First-principles data

Compound & Symmetry & Case & Method & Remark & Result \\
\hline
WMoO$_{6}$ & P3, trigonal & superlattice period 2 + 2 & HSE06 & - & ΔH$_{f}$ -1.93 eV atom⁻¹ \\
NiPtZn6 & P4/mmm & 1 + 1 superlattice & HSE06 & doubtful: it includes the strain energy of another functional's geometry & ΔH$_{f}$ -0.32 eV atom⁻¹ \\
BiSbNb$_{2}$O$_{8}$ & Cm, monoclinic & superlattice period 1 + 1 & PBEsol & - & harmonic mean of the directional hole effective masses 2.339 m0; median of the optical transition energies 5.469 eV \\
ZnAlAu & P4/mmm, tetragonal & superlattice period 2 + 2 & optPBE-vdW & - & density of electronic states g(E) within roughly 0.4 eV on either side of the Fermi level 0.347 states/eV per atom \\